h-BN [P63/mmc], C on B's site next to C on B's site, at the measured lattice, charge +1, spin 1/2, about C2v symmetry, nucleus: B with 3 N at 1.43 to 1.46 Å, 2.46 Å from the atom with the most spin by r2SCAN on HSE06 geometries → quadrupole coupling eQVzz/h of ¹¹B 3.61 MHz, net spin on the atom (in its Voronoi cell) 0.003 electrons